Computed values

With PET-OMat-S (machine-learned potential), we obtain for YRh<sub>4</sub>Si<sub>6</sub> in I-42m, No. 121 a mean atomic volume of 16.4 Å³/atom.
With PET-MAD-S 1.6 (machine-learned potential), we obtain for Ag<sub>5</sub>Al<sub>4</sub> in I4/mmm, No. 139 a lowest ω<sub>opt</sub>(Γ) (< 0 if imaginary) of 37.98 1/cm.
With r²SCAN, we obtain for hexagonal MnNiSi a N(E) within ~0.2 eV of E<sub>F</sub> of 0.571 states/eV per atom, a spin polarisation near the Fermi level of -53.31 % and a maximum atom-resolved spin moment of 3.560 μ_B.
With DFT-LDA, we obtain for MgSiAsP in C2, No. 5 (C2 site ordering) a hole effective mass m<sub>h</sub>* harmonically averaged over directions of 0.289 m_0.
With HSE, we obtain for Ti<sub>2</sub>GaN in R-3m, No. 166 a lowest ω<sub>opt</sub>(Γ) (< 0 if imaginary) of 133.4 1/cm.
With TPSS, we obtain for C<sub>6</sub>H<sub>5</sub>PO<sub>3</sub> in P2<sub>1</sub>/m, No. 11 (at 1 GPa) (remark: doubtful) an electron band mass of 2.60 m_0.
With r2SCAN+D3(BJ), we obtain for UO<sub>2</sub>F<sub>2</sub> (uranyl fluoride) in R-3m, No. 166 a formation energy per atom of -3.45 eV per atom. When it is measured, the formation enthalpy is -1648.1 kJ/mol (298.15 K).
Calculations on C<sub>10</sub>H<sub>3</sub>Br<sub>2</sub>Cl<sub>2</sub>IN<sub>2</sub> in P1, No. 1 (at 2 GPa) with r2SCAN+D3(BJ) yield a largest N–ligand distance in the first coordination shell of 1.335 angstrom and a relative volume variation of -12.60 %.
Calculations on PtAgF<sub>6</sub> in R-3, No. 148 (relaxed from P-1) with r²SCAN yield a formation energy per atom of -1.45 eV per atom.
With DFT-LDA, we obtain for TiMo<sub>2</sub>S<sub>8</sub> in P-3m1, No. 164 (keeping the ZrMo<sub>2</sub>S<sub>8</sub> lattice) (remark: doubtful: the gap is so narrow that the bands may be inverted) a hole effective mass m<sub>h</sub>* harmonically averaged over directions of 0.791 m_0.
With MN12-L, we obtain for CdHgSe2 in P4/mmm (on the lattice of CdHgS2) a N(E) within ~0.2 eV of E<sub>F</sub> of 0.266 states/eV per atom and an average v<sub>F</sub> of 6.804 10⁵ m/s.
With PBEsol+DMFT, we obtain for Mg<sub>2</sub>Mn<sub>2</sub>S<sub>3</sub>Se in Cm, No. 8 (uniaxial strain ∥ [001]: +1%) a maximum long-time d-shell magnetic moment in the paramagnetic phase of 4.802 μ_B and a largest equal-time local magnetic moment of any d shell of 4.823 μ_B.
Calculations on Mo2P in I4/mcm with SG4 yield a mean atomic volume of 13.8 Å³/atom.
Calculations on RuCo<sub>4</sub>NiIn<sub>2</sub> in R-3m, No. 166 with PET-OMat-S (machine-learned potential) yield a bulk modulus of 164 GPa.
Calculations on Mn<sub>3</sub>Pt<sub>4</sub>Ni in Cmmm, No. 65 with GGA-PBEsol yield a largest Mn–ligand distance in the first coordination shell of 2.724 angstrom.
Calculations on GdAgOSe in P4/nmm, No. 129 with SevenNet-0 (machine-learned potential) yield a lowest ω<sub>opt</sub>(Γ) (< 0 if imaginary) of 36.49 1/cm.
With mTASK, we obtain for ZrIrAs in P-43m, No. 215 a calculated band gap E<sub>g</sub> of 0.00 eV.
Calculations on InGaSTe in Ima2, No. 46 (at 4.5 GPa) with PBE0 yield a mean atomic volume of 24.1 Å³/atom.
Calculations on MnFe14Co in Cmmm (-0.5% uniaxial strain along [100]) with GGA-PBEsol yield a largest Mn–ligand distance in the first coordination shell of 2.413 angstrom and an average transverse strain of 0.172 %.
With GGA-PBEsol, we obtain for Tl3Ga5C6 in Pm a formation energy per atom of 1.03 eV per atom.
Calculations on SnGe<sub>2</sub>SeTe<sub>2</sub> in Cm, No. 8 (uniaxial strain ∥ [010]: -0.75%) with r²SCAN yield a lattice parameter a of 18.67 angstrom, a b-axis length of 4.172 angstrom, a c-axis lattice parameter of 4.419 angstrom, a density ρ of 5.846 g/cm³, an average distance from each atom to its closest neighbor of 2.743 angstrom and a shortest Ge nearest-neighbour distance of 2.629 angstrom.
Calculations on Cd<sub>2</sub>Au<sub>2</sub>AsSb in P3m1, No. 156 with GGA-PBEsol yield a mean atomic volume of 21.7 Å³/atom.
Calculations on Mo<sub>6</sub>SnGe in P4/mmm, No. 123 with GGA-PBEsol yield a N(E) within ~0.2 eV of E<sub>F</sub> of 0.956 states/eV per atom.
With OFR2, we obtain for V<sub>8</sub>Mo in I4/mmm, No. 139 a N(E) within ~0.2 eV of E<sub>F</sub> of 1.538 states/eV per atom.
Calculations on Hg<sub>2</sub>Zn<sub>4</sub>SeTe<sub>5</sub> in P3m1, No. 156 with PET-OMat-S (machine-learned potential) yield an elastic stiffness constant C<sub>44</sub> of 15.86 GPa, a Poisson's ratio (Voigt–Reuss–Hill average) of 0.305, a longitudinal sound speed in the polycrystalline material of 3.186 km/s, an aggregate shear-wave velocity V<sub>S</sub> of 1.686 km/s and a Debye temperature Θ<sub>D</sub> from the average sound velocity of 178.8 K.
Calculations on NiPtF<sub>6</sub> in P312, No. 149 with PET-OMat-S (machine-learned potential) yield a polycrystalline shear modulus in the Voigt-Reuss-Hill approximation of 32.62 GPa, a Young's modulus (Voigt–Reuss–Hill average) of 84.45 GPa, an elastic stiffness constant C<sub>11</sub> of 97.56 GPa, an elastic stiffness constant C<sub>12</sub> of 44.47 GPa, an elastic stiffness constant C<sub>13</sub> of 56.01 GPa and an elastic stiffness constant C<sub>33</sub> of 113.3 GPa.
Calculations on NaMg<sub>5</sub> in P6/mmm, No. 191 with LDA+U yield a calculated band gap E<sub>g</sub> of 0.00 eV.
Calculations on CuGe<sub>2</sub>Sb<sub>3</sub> in Cc, No. 9 (at 1 GPa) with r²SCAN yield a lattice parameter a of 7.369 angstrom, a b-axis length of 12.77 angstrom, a c-axis lattice parameter of 7.369 angstrom, a density ρ of 5.830 g/cm³, an average distance from each atom to its closest neighbor of 2.543 angstrom and a mean distance between the antimony site and the 4 closest atoms of 2.610 angstrom.
With DFT-LDA, we obtain for In<sub>3</sub>GaPAs<sub>3</sub> in P3m1, No. 156 a mean atomic volume of 25.3 Å³/atom.
Calculations on Sr<sub>5</sub>N<sub>2</sub>Se<sub>2</sub> in C2/m, No. 12 (biaxially strained by +1.5% in the (001) plane) with GGA-PBEsol yield a mean atomic volume of 26.2 Å³/atom.
Calculations on TlNaBi<sub>2</sub>Ti<sub>4</sub>O<sub>12</sub> in Amm2, No. 38 with HSE yield a mean atomic volume of 13.5 Å³/atom.
With DFT-LDA, we obtain for Li<sub>8</sub>SnGeO<sub>8</sub> in Amm2, No. 38 a hole effective mass m<sub>h</sub>* harmonically averaged over directions of 1.530 m_0.